crystal	symmetry	system	functional	remark	substitutional energy [eV]
trigonal Pd2Ge	P31m, No. 157	Pt_Ge defect (site 2 of 2), 1 in 9	hybrid DFT (HSE06)	doubtful	2.2
orthorhombic Ge2Si	C222_1, No. 20	Bi_Ge defect (site 2 of 3), 1 in 32	vdW-DF	doubtful: it includes the strain energy of another functional's geometry	1.1
monoclinic Sr2Zr3O8	C2/m, No. 12	Hf_Zr defect (site 2 of 2), 1 in 6	r²SCAN-L	doubtful: it includes the strain energy of another functional's geometry	-0.4
Ga2Te5	I4/m	Ti substituting for Te (4-fold site), 1 in 40	SevenNet-0 (machine-learned potential)	-	-0.1
cubic Hf2Pt	Fd-3m, No. 227	Sc_Hf defect (14-fold site), 1 in 16	BLYP	doubtful: it includes the strain energy of another functional's geometry	-0.5
hexagonal NaFeH3	P6_3/mmc, No. 194	Cr_Fe defect, 1 in 6	DFT (PBEsol)	-	0.2
hexagonal SrCuBi	P-6m2, No. 187	Sn_Bi defect, 1 in 8	DFT (r2SCAN)	-	0.3
cubic Ba4O3	P-43m, No. 215	Sr_Ba defect, 1 in 16	r²SCAN+D4	-	-0.1
NbS3-I	P-1, No. 2	Ta_Nb defect (site 1 of 2), 1 in 8	vdW-DF-cx	doubtful: it includes the strain energy of another functional's geometry	0.2
orthorhombic CdSnPSb	I2_12_12_1, No. 24	vanadium dopant on a Sn site, 1 in 8	DFT (r2SCAN)	-	0.4
TlGaF6	R-3	Al substituting for Ga, 1 in 4	DFT (PBEsol)	-	-3.6
C15 LaRh2	Fd-3m	Ag substituting for Rh, 1 in 16	DFT (PBEsol)	-	0.7
tetragonal ordered Cd0.5Zn0.5Se0.25Te0.75	P-4m2, No. 115	Cl_Te defect (next to 2 Cd and 2 Zn), 1 in 12	DFT (r2SCAN)	-	0.5
orthorhombic Sr4Mg3	Cmmm, No. 65	Cd_Mg defect, 1 in 12	hybrid DFT (HSE06)	-	-0.3
tetragonal Na2TlPO4	I-42m, No. 121	N_O defect, 1 in 16	r²SCAN+D4	doubtful: it includes the strain energy of another functional's geometry	5.0
tetragonal NbAgGa2	P4/mmm, No. 123	Ge_Ga defect, 1 in 16	r²SCAN+rVV10	-	0.5
GaAl3Sb4	Pm	Si substituting for Ga, 1 in 4	DFT (PBEsol)	-	1.3
tetragonal Zr2RhPt3Si4	P-4m2, No. 115	Hf_Zr defect, 1 in 8	DFT (r2SCAN)	-	0.4
monoclinic Ba2LaHfO6	C2/m, No. 12	Sc_Hf defect, 1 in 4	hybrid DFT (HSE06)	-	3.9
Sc4BiSb2	I-42d	Cd substituting for Sb, 1 in 8	OFR2	doubtful: it includes the strain energy of another functional's geometry	2.0
ZrPd3Ge2	Pmc21	Ti substituting for Zr, 1 in 4	hybrid DFT (HSE06)	-	0.6
monoclinic SrLa2AlO	P2/m, No. 10	N_O defect, 1 in 6	DFT (PBEsol)	-	2.9
monoclinic Na2MnGeO4	Pc, No. 7	Fe_Mn defect, 1 in 4	BEEF-vdW	doubtful: it includes the strain energy of another functional's geometry	1.3
rhombohedral Zr2PdAl3	R-3m, No. 166	vanadium dopant on a Zr site, 1 in 8	PET-OMat-S (machine-learned potential)	-	1.2
tetragonal BaMnGa3	P4/mmm, No. 123	Zn_Ga defect, 1 in 18	MACE-MPA-0 (machine-learned potential)	-	0.5
tetragonal CaNb2Ru3	P4/mmm, No. 123	W_Nb defect, 1 in 8	DFT (PBEsol)	-	1.1
rhombohedral ZrCo3B2	R-3m, No. 166	Nb_Zr defect (site 1 of 2), 1 in 6	r²SCAN+SOC	-	0.6
cubic PdAl2	Fm-3m, No. 225	Li_Al defect, 1 in 32	optB86b-vdW	doubtful: it includes the strain energy of another functional's geometry	0.8
InAlP2	I-42d	Zn substituting for In, 1 in 8	PET-MAD-S 1.6 (machine-learned potential)	-	0.3
tetragonal YB4	P4/mbm, No. 127	Sc_Y defect, 1 in 8	DFT (r2SCAN)	-	0.7
Ta2S	-	Cl_S defect in a sheet, 1 in 8	r²SCAN+SOC	doubtful: it includes the strain energy of another functional's geometry	0.8
tetragonal BaCo2N2	I4/mcm, No. 140	O_N defect, 1 in 12	DFT (PBEsol)	-	-1.2